We ran optB86b-vdW on r2SCAN geometries on interstitial In diffusion in Nb<sub>4</sub>N<sub>3</sub> (I4/mmm) (remark: not checked against measurements) and found that its migration barrier (within the (001) plane) is 3.02 eV, its upper bound on the migration barrier (in all three dimensions) is 3.92 eV and its solution energy at the highest saddle (against bulk In) is 10.32 eV.